First-principles data

scalar-relativistic r2SCAN gives a free pair of neutral phosphorus and chromium atoms (lowest electronic state found, spin-unrestricted) a net number of unpaired spins (1.3 Å apart) of 3, a net number of unpaired spins (1.4 Å apart) of 3, a net number of unpaired spins (1.5 Å apart) of 3 and a net number of unpaired spins (1.6 Å apart) of 3.
DFT (PBEsol) predicts that perovskite-type SrTiO3 ((111) film at +1% biaxial strain, space group P1, pseudocubic axes a ≤ b ≤ c, single domain at 0 K and fixed strain) (remark: the same calculation in r2SCAN+rVV10 missed its lab check; functionals disagree on how polar it is; seems to include a switch that may be irreversible; the cell is polar, so this may be a frozen ferroelectric's response; omits the quantum motion that keeps real SrTiO3 non-polar) has a permittivity between fields of ±1 MV/cm (normal to the film) of 375, a polarization induced by 1 MV/cm (normal to the film, in the stiffer sense) of 26.52 μC/cm² and an energy density stored at 1 MV/cm (normal to the film, in the stiffer sense) of 5.01 J/cm³.